GGA-PBE gives a (11-20)-oriented surface of rhombohedral Sc3AlN4 [R-3m] (6.3 Å film) an average nearest-neighbor distance ⟨dNN⟩ of 2.005 Å, a film thickness t from the outermost nuclear positions of 4.631 Å and a shortest interatomic distance of 1.889 Å.

GGA-PBE predicts that a (001)-oriented surface of tetragonal Nb4N5 [I4/m] (8.6 Å film) has an average nearest-neighbor distance ⟨dNN⟩ of 2.063 Å, a film thickness t from the outermost nuclear positions of 6.866 Å and a shortest interatomic distance of 2.023 Å.

HSE06@PBE gives a neutral N vacancy (V_N) in a sheet of boron nitride (BN) (32-atom cell) an electron affinity χ of 2.12 eV.

GGA-PBE predicts that a neutral Sb-on-Zn antisite defect (Sb_Zn) (site 5 of 6) in monoclinic Li2Zn2GaSb [Pm] (36-atom cell) has a mean outward NN displacement Δr around the defect of 0.228 Å and a largest displacement of a host atom of 0.492 Å.

WC gives a (010)-oriented surface of monoclinic TiNbSiGe [Cm] (7.2 Å film) an average DOS within approximately ±0.2 eV of the Fermi level of 0.763 states/eV per atom.

GGA-PBE predicts that the (001) surface of AgAl3 [C2/m] (4.8 Å film) (remark: doubtful: it includes the strain energy of another functional's geometry) has a surface energy σ of 0.87 J/m2.

LAK predicts that α-quartz germanium dioxide [P3_121] has a calculated Eg^dir of 4.289 eV. As measured, it has a band gap of 6.6 eV (hexagonal, quartz type).

GGA-PBE predicts that a (100)-oriented surface of tetragonal Cr3GeN [P-42_1m] (7.9 Å film) (remark: doubtful) has an electron work function of 3.80 eV.